rev-vdW-DF2 predicts that ReTe2 (rhenium ditelluride) (P-6m2, hexagonal) has a mean atomic volume of 26.1 Å3/atom.
GGA-PBEsol predicts that Cd6S2Se3Te (Cm) (-0.8% biaxial strain in the (001) plane) has a mean atomic volume of 27.8 Å3/atom.
GGA-PBEsol gives CaZrO3 (calcium zirconium trioxide) (P4/mbm, tetragonal) a computed band gap Eg of 3.19 eV.
GGA-PBEsol gives Ir1 Ni7 (Fm-3m, cubic) (+1.5% uniaxial strain along [001]) a net magnetization of 0.50 Bohr magnetons per atom.
HSE gives Cu2 Ge1 Hg1 Se2 Te2 (Amm2, orthorhombic) a computed smallest direct gap of 0.158 eV.
GGA-PBEsol gives Cs1 La1 S2 (R-3m, rhombohedral) a computed band gap Eg of 2.34 eV.
HSE predicts that Be2Si (Fm-3m) has a formation energy per atom of 0.25 eV per atom.
r2SCANh gives Mg4 Nb2 O9 (P63/m, hexagonal) a computed smallest direct gap of 5.461 eV.
r2SCAN-L gives Ti1 W1 (P42/mmc, tetragonal) (remark: doubtful: it includes the strain energy of another functional's geometry) a formation energy per atom of -0.02 eV per atom.
LDA predicts that Cu2 O2 Sr1 (I41/amd, tetragonal) (+2% biaxial strain in the (100) plane) (remark: doubtful: the result may owe much to the strain of another method's geometry) has an average electron effective mass of 1.33 m₀.
r²SCAN predicts that Cu1 S4 Sn2 Y1 (P2/m, monoclinic) has a formation energy per atom of -0.86 eV per atom.
r²SCAN predicts that Ba1 O6 Sb2 Sr1 (Cm, monoclinic) has a mean atomic volume of 14.8 Å3/atom.